First-principles data

We ran QSGW on AlAsO4 in P6222 and found that its minimum direct band gap (QSGW) is 9.79 eV.